DFT results

formula & symmetry & theory & average DOS within approximately ±0.2 eV of the Fermi level [states/eV per atom] \\
\hline
BaLaNi2Ru2Ge4 & C222 & AM05 & 0.620 \\